Simulation summary

cubic Al1 O3 Sb1 [Pm-3m]
functional: PBEsol+D3(BJ)
hole effective mass (harmonic mean over directions): 0.250 m_e

tetragonal Cl2 Pb1 [P42/mnm]
functional: GLLB-SC
hole effective mass (harmonic mean over directions): 1.260 m_e

orthorhombic Na2 Nb1 O6 Ta1 [Pmm2], (2,2) superlattice
functional: DFT-PBEsol
remark: doubtful
hole effective mass (harmonic mean over directions): 1.654 m_e

CdZnS2 [P-4m2]
functional: DFT (r2SCAN)
hole effective mass (harmonic mean over directions): 0.376 m_e

chalcopyrite ZnGeAs2
functional: DFT (r2SCAN)
hole effective mass (harmonic mean over directions): 0.091 m_e
observed: hole mass = 0.4 m_e (chalcopyrite)

Mg6SSe5 [Cm]
functional: GLLB-SC
remark: doubtful
hole effective mass (harmonic mean over directions): 0.669 m_e

W4SeTe7 [Pm]
functional: GLLB-SC
hole effective mass (harmonic mean over directions): 0.480 m_e

rhombohedral ordered AlAs0.5P0.5 [R3m], (1,1) superlattice
functional: DFT (LDA)
hole effective mass (harmonic mean over directions): 0.278 m_e
polycrystalline shear modulus in the Voigt-Reuss-Hill approximation: 43.73 GPa
Young's modulus (Voigt–Reuss–Hill average): 110.9 GPa
ν (Hill average): 0.268
empirical-model Hv: 6.604 GPa
isotropic aggregate VP: 6.672 km/s

GeSiO4 [P21]
functional: RPBE
hole effective mass (harmonic mean over directions): 2.857 m_e

tetragonal Ba1 Hf1 O6 Pb1 Sn1 [P4/mmm], (2,2) superlattice
functional: DFT (r2SCAN)
remark: doubtful
hole effective mass (harmonic mean over directions): 1.688 m_e

orthorhombic CaCl2 [Pnnm]
functional: DFT (r2SCAN)
remark: doubtful
hole effective mass (harmonic mean over directions): 3.625 m_e

BaSrZrSnO6 [P4/mmm], 2 + 2 superlattice
functional: DFT-PBEsol
hole effective mass (harmonic mean over directions): 1.348 m_e

monoclinic Cd3 Se2 Te2 Zn1 [Pm]
functional: DFT-PBE
hole effective mass (harmonic mean over directions): 0.184 m_e

Rb2Li2SeS [P4mm], 1 + 1 superlattice
functional: DFT (r2SCAN)
hole effective mass (harmonic mean over directions): 1.070 m_e

CdMg3Se2S2 [Cm], 1 + 1 superlattice
functional: TPSS
hole effective mass (harmonic mean over directions): 0.596 m_e

orthorhombic O1 Rb1 [Immm]
functional: DFT-PBEsol
hole effective mass (harmonic mean over directions): 2.470 m_e

rhombohedral Li2 Nb1 O6 Ta1 [R3]
functional: DFT-PBE
hole effective mass (harmonic mean over directions): 1.956 m_e

BaSrO4 [Pmmn], 2 + 2 superlattice
functional: DFT-PBE
remark: doubtful
hole effective mass (harmonic mean over directions): 3.007 m_e

SnGeSi2O8 [Pm], 1 + 1 superlattice
functional: DFT (r2SCAN)
hole effective mass (harmonic mean over directions): 1.414 m_e

tetragonal Mg1 O4 Sc2 [I4/mmm]
functional: DFT (r2SCAN)
hole effective mass (harmonic mean over directions): 1.080 m_e

hexagonal ordered LaBr1.5Cl1.5 [P-6], (1,1) superlattice
functional: DFT-PBEsol
remark: doubtful
hole effective mass (harmonic mean over directions): 1.000 m_e

trigonal B1 In1 N2 [P3m1]
functional: DFT-PBEsol
hole effective mass (harmonic mean over directions): 0.373 m_e

orthorhombic ordered In0.5Al0.5As [Pmc21]
functional: DFT-PBEsol
hole effective mass (harmonic mean over directions): 0.140 m_e

monoclinic ordered Zr0.5Ti0.5Cl4 [P2], (1,1) superlattice
functional: PBE+D3(BJ)
remark: doubtful
hole effective mass (harmonic mean over directions): 1.940 m_e